Simulation summary

compound, space group, system, theory, remark, result
Ba3Cu6SiGe2, "C2/m, monoclinic", "C2/m ordering, 56% unlike pairs", PBEsol, -, density of states N(E) averaged over approximately EF ± 0.4 eV 0.453 states/eV per atom; energy per atom referenced to the C2/m-ordered phase with 67% unlike pairs -0.049 meV atom⁻¹
Pb2Hg2ZnSe5, "I-4m2, tetragonal", -, r2SCAN, doubtful, hole effective mass (harmonic mean over directions) 0.450 m_0
La2Y3LuO9, "P3m1, trigonal", uniaxial [0001] strain of -3.6%, HSE06@PBE, -, theoretical band gap 5.61 eV
C4H6N4O3Se2, "P-1, triclinic", "biaxially strained by -2.4% in the (100) plane, cell otherwise fixed", HSE06+D3(BJ), -, theoretical lowest direct bandgap 4.189 eV
Mg3In2O6, "R3m, rhombohedral", -, HSE06, -, Debye temperature (elastic) 480.4 K
Pb3Nb2O8, R-3m, -, SevenNet-0 (machine-learned potential), -, formation energy per atom -1.90 eV/atom
Zr2InN MAX phase, -, -, mBEEF, -, density of states N(E) averaged over approximately EF ± 0.2 eV 0.404 states/eV per atom
NiPt3, "P4/mmm, tetragonal", -, WC, not the ground state, formation energy per atom -0.04 eV/atom
Mg2Cd6S5Se3, P3m1, -, PET-OMat-S (machine-learned potential), without LO-TO splitting, highest-frequency Γ mode without LO–TO splitting 357 cm-1
SrNiHgGa2, P4/mmm, -, PBEsol, -, volume 21.2 Å3/atom
Pb3CdSe4, "Amm2, orthorhombic", -, TASK, doubtful, extinction coefficient at 589 nm 0.086
ordered MoSe0.25Te1.75, "Pm, monoclinic", -, r2SCAN, doubtful: it includes the strain energy of another functional's geometry, formation energy per atom -0.35 eV/atom
LiScPdGe, "F-43m, cubic", -, PBEsol, -, volume 15.0 Å3/atom
PbCd2Te3, C2/c, -, HSE06, -, theoretical band gap 0.00 eV
MoPt2S6, "C2/m, monoclinic", -, r2SCAN+rVV10, -, magnetic moment 0.22 Bohr magnetons per atom
Cs2CuVO4, "Cmc21, orthorhombic", -, PBE+U, -, max. atomic spin moment ms 0.000 μB